First-principles data

- AgTaS3 (R3c): PET-OMAD-S+D3(BJ) (machine-learned potential) elastic constant C44 22.97 GPa, Voigt-Reuss-Hill Poisson ratio ν_VRH 0.435, polycrystalline longitudinal elastic wave velocity v_l 4.136 km s⁻¹, polycrystalline shear wave velocity 1.405 km s⁻¹, θ_D from the mean sound velocity 178.7 K
- GeC (#156): revTPSS (remark: doubtful: it includes the strain energy of another functional's geometry) ΔE_f 0.28 eV/atom
- ordered WSe0.25S1.75 (#160), -0.5% biaxial strain parallel to (0001): LDA V/N 17.4 Å³ per atom
- Ga4Fe6Li (#166), -4.5% biaxial strain parallel to (0001): MACE-MPA-0 (machine-learned potential) V/N 12.4 Å³ per atom
- ordered ZnS0.5Te0.5 (#160): Stillinger-Weber (force field) lowest zone-center optical phonon frequency (negative if imaginary) 84.83 cm⁻¹
- Cu3MnRb2F10 (#2): PBE+U largest local spin magnetic moment μ_spin 4.590 μB
- Bi4Mn2MgCa (#25), at 6 GPa: LDA V/N 22.2 Å³ per atom
- ordered Sr0.5Ba0.5ZrO3 (#25): PW91 theoretical minimum vertical band gap 3.497 eV